Simulation summary

Task: estimate the DFT-r2SCAN result for Hf2Zn3In (Fmmm).
Answer: Drude plasma energy ħΩ_p 3.50 eV, rms band velocity at the Fermi level 4.60 ×10⁵ m/s, resistivity–mean free path product (ρλ) 19.2 ×10⁻¹⁶ Ω m², ħω_p,min 3.37 eV, largest principal value of ω_p 3.73 eV and ρ_0λ along the best axis 18.6 ×10⁻¹⁶ Ω m²

Task: estimate the DFT-r2SCAN result for LaPd4Sn12 (Im-3).
Answer: Drude plasma energy ħΩ_p 3.29 eV, rms band velocity at the Fermi level 4.93 ×10⁵ m/s and resistivity–mean free path product (ρλ) 24.1 ×10⁻¹⁶ Ω m²

Task: estimate the DFT-r2SCAN result for BaRhAsF (P4/nmm).
Answer: Drude plasma energy ħΩ_p 3.16 eV, rms band velocity at the Fermi level 4.99 ×10⁵ m/s, resistivity–mean free path product (ρλ) 25.1 ×10⁻¹⁶ Ω m², ħω_p,min 0.13 eV, largest principal value of ω_p 3.87 eV and ρ_0λ along the best axis 16.7 ×10⁻¹⁶ Ω m²

Q: What does r2SCAN+rVV10 give for La2NiSb4 (P-4m2)?
A: The Drude plasma energy ħΩ_p is 3.40 eV, the rms band velocity at the Fermi level is 5.01 ×10⁵ m/s, the resistivity–mean free path product (ρλ) is 22.6 ×10⁻¹⁶ Ω m², the ħω_p,min is 1.23 eV, the largest principal value of ω_p is 4.07 eV and the ρ_0λ along the best axis is 15.9 ×10⁻¹⁶ Ω m².